DFT results

Compound  Theory  Remark  n-SBH [eV]  p-SBH [eV]
fcc Th(100) on orthorhombic SiS2(010)  r²SCAN+rVV10 with HSE06 band edges  this method failed a lab check: a barrier's change between two metals on one substrate  1.63  2.25
FeB-type ZrGe(010) on monoclinic AlGa3N4(010) [wurtzite (11-20)]  r²SCAN+rVV10 with HSE06 band edges  this method failed a lab check: a barrier's change between two metals on one substrate  1.12  2.61